r2SCAN+rVV10 predicts that a surface Ir atom (bonded to 9 Ir, and to O of the adsorbate; 0.1 Å above the adsorbate-free surface's top heavy atom) beside intact adsorbed acetone on pristine iridium (111) substrate (coverage 0.98 per nm²) has a shortest bond length Ir-Ir of 2.71 Å, a longest bond length Ir-Ir of 2.75 Å and a bond length Ir-O (to the adsorbate) of 2.13 Å.